Simulation summary

We ran DFT (PBE) on K5LiSe3 in P-62m and found that its lattice constant a is 8.786 Å, its lattice constant c is 4.861 Å, its density is 2.245 g/cm³, its mean distance to the nearest neighbour is 2.948 Å, its shortest distance from Se to its first shell of neighbours is 2.501 Å and its longest distance from Se to its first shell of neighbours is 2.501 Å.
We ran DFT (PBEsol) on cubic zirconium nitride and found that its lattice constant a is 4.552 Å, its density is 7.413 g/cm³ and its mean distance to the nearest neighbour is 2.276 Å. In experiments on ZrN (Fm-3m), a = 4.577 Å (fcc) and the density is 7.09 g/cm³ (cubic, 298 K).
When MnFe2 in Cmmm (+1.5% biaxial strain in the (001) plane) is calculated with DFT (PBE), the lattice constant a is 4.058 Å, the lattice constant b is 8.503 Å, the lattice constant c is 3.974 Å, the density is 8.072 g/cm³, the mean distance to the nearest neighbour is 2.429 Å and the shortest distance from Mn to its first shell of neighbours is 2.417 Å.
We ran DFT (PBE) on ordered Ge0.25Si0.75 in Fmm2 and found that its lattice constant a is 3.905 Å, its lattice constant b is 9.514 Å, its lattice constant c is 9.630 Å, its density is 2.913 g/cm³ and its mean distance to the nearest neighbour is 2.379 Å.
When VNbSe4 in P-6m2 (-1.6% biaxial strain in the (0001) plane) is calculated with PBE+D3(BJ), the lattice constant a is 3.310 Å, the lattice constant c is 12.46 Å, the density is 6.457 g/cm³, the mean distance to the nearest neighbour is 2.528 Å, the shortest distance from Nb to its first shell of neighbours is 2.571 Å and the longest distance from Nb to its first shell of neighbours is 2.571 Å.
We ran DFT (PBEsol) on TiSiC2 in P6_3mc and found that its lattice constant a is 3.170 Å, its lattice constant c is 10.65 Å, its density is 3.583 g/cm³ and its mean distance to the nearest neighbour is 1.929 Å.
We ran DFT (PBEsol) on Ni2In3 in P-3m1 (P = 4 GPa) and found that its lattice constant a is 4.300 Å, its lattice constant c is 5.235 Å, its density is 9.146 g/cm³, its mean distance to the nearest neighbour is 2.594 Å, its shortest distance from Ni to its first shell of neighbours is 2.592 Å and its longest distance from Ni to its first shell of neighbours is 2.893 Å. When Ni2In3 (δ', D5_13, P-3m1) at ambient pressure is measured, a = 4.39, c = 5.3 Å.
We ran DFT (PBEsol) on Pb2HfSnO6 in P4mm (ε_biax = -1% in the (001) plane) and found that its lattice constant a is 4.064 Å, its lattice constant c is 8.309 Å, its density is 9.773 g/cm³, its mean distance to the nearest neighbour is 2.130 Å, its shortest distance from Sn to its first shell of neighbours is 2.000 Å and its longest distance from Sn to its first shell of neighbours is 2.137 Å.
When ordered RuGe0.75Si0.25 in R3 is calculated with DFT (PBE), the lattice constant a is 6.892 Å, the lattice constant c is 8.333 Å, the density is 9.450 g/cm³ and the mean distance to the nearest neighbour is 2.444 Å.
We ran DFT (PBE) on Bi3V3N8 in Pm (uniaxially strained by +1.2% along [100]) and found that its lattice constant a is 8.127 Å, its lattice constant b is 3.322 Å, its lattice constant c is 9.196 Å, its density is 6.004 g/cm³, its mean distance to the nearest neighbour is 1.919 Å and its shortest distance from Bi to its first shell of neighbours is 2.197 Å.
When ordered GaP0.5Sb0.5 in R3m is calculated with DFT (PBE), the lattice constant a is 4.146 Å, the lattice constant c is 20.39 Å, the density is 4.796 g/cm³ and the mean distance to the nearest neighbour is 2.465 Å.
When ordered Zr0.5Ti0.5Si in Pmmm is calculated with DFT (PBEsol), the lattice constant a is 3.760 Å, the lattice constant b is 3.861 Å, the lattice constant c is 4.356 Å, the density is 5.126 g/cm³ and the mean distance to the nearest neighbour is 2.695 Å.
We ran DFT (PBEsol) on ordered In0.5Al0.5P in P-4m2 (uniaxially strained by -1% along [001]) and found that its lattice constant a is 4.022 Å, its lattice constant c is 5.605 Å, its density is 3.732 g/cm³, its mean distance to the nearest neighbour is 2.418 Å, its shortest distance from P to its first shell of neighbours is 2.384 Å and its longest distance from P to its first shell of neighbours is 2.522 Å.
We ran DFT (PBE) on HfZrAs2P2 in Pm (+2.4% uniaxial strain along [100]) and found that its lattice constant a is 6.837 Å, its lattice constant b is 3.587 Å, its lattice constant c is 8.877 Å, its density is 7.345 g/cm³, its mean distance to the nearest neighbour is 2.656 Å and its shortest distance from As to its first shell of neighbours is 2.564 Å.
When ReMoO6 in P4/nmm (-3% biaxial strain in the (001) plane) is calculated with r2SCAN meta-GGA, the lattice constant a is 5.131 Å, the lattice constant c is 8.125 Å, the density is 5.871 g/cm³, the mean distance to the nearest neighbour is 1.774 Å, the shortest distance from Re to its first shell of neighbours is 1.711 Å and the longest distance from Re to its first shell of neighbours is 2.287 Å.
We ran DFT (PBE) on Rb2Mn5Sb4 in Cmcm and found that its lattice constant a is 12.60 Å, its lattice constant b is 7.182 Å and its lattice constant c is 12.70 Å.
When SnGeSb4Se8 in Cm (+0.5% uniaxial strain along [100]) is calculated with DFT (PBE), the lattice constant a is 13.07 Å, the lattice constant b is 5.782 Å, the lattice constant c is 11.82 Å, the density is 5.304 g/cm³, the mean distance to the nearest neighbour is 2.665 Å and the shortest distance from Sb to its first shell of neighbours is 2.629 Å.
We ran DFT (PBE) on 27R-silicon carbide in R3m and found that its lattice constant a is 3.094 Å, its lattice constant c is 68.36 Å, its density is 3.172 g/cm³, its mean distance to the nearest neighbour is 1.895 Å, its shortest distance from C to its first shell of neighbours is 1.893 Å and its longest distance from C to its first shell of neighbours is 1.904 Å. Experiment gives it a = 3.08, c = 68 Å (27R) and a density of 3.21 g/cm³ (27R).
When AuMn2FeO4 in Pmmm is calculated with DFT-LDA, the lattice constant a is 2.952 Å, the lattice constant b is 4.016 Å, the lattice constant c is 6.989 Å, the density is 8.551 g/cm³ and the mean distance to the nearest neighbour is 1.982 Å.
We ran DFT (PBEsol) on Pb2TiSnO6 in P4/mmm and found that its lattice constant a is 4.006 Å, its lattice constant c is 7.962 Å, its density is 8.800 g/cm³ and its mean distance to the nearest neighbour is 2.132 Å.
When ordered Cd0.2Zn0.8S in I-4m2 is calculated with DFT (PBE), the lattice constant a is 3.906 Å, the lattice constant c is 27.89 Å, the density is 4.171 g/cm³, the mean distance to the nearest neighbour is 2.383 Å, the shortest distance from Cd to its first shell of neighbours is 2.542 Å and the longest distance from Cd to its first shell of neighbours is 2.542 Å.
When MoReSe4 in P-6m2 is calculated with PBE+D3(BJ), the lattice constant a is 3.262 Å, the lattice constant c is 12.64 Å, the density is 8.528 g/cm³, the mean distance to the nearest neighbour is 2.527 Å, the shortest distance from Se to its first shell of neighbours is 2.527 Å and the longest distance from Se to its first shell of neighbours is 2.527 Å.
We ran DFT-LDA on ordered K0.5Na1.5Ga3 in I4mm and found that its lattice constant a is 5.864 Å, its lattice constant c is 13.30 Å, its density is 3.821 g/cm³, its mean distance to the nearest neighbour is 2.723 Å, its shortest distance from Ga to its first shell of neighbours is 2.378 Å and its longest distance from Ga to its first shell of neighbours is 3.238 Å.
We ran PBE+U on Rb2KFe2O4 in Cmcm and found that its lattice constant a is 6.377 Å, its lattice constant b is 9.900 Å and its lattice constant c is 11.25 Å.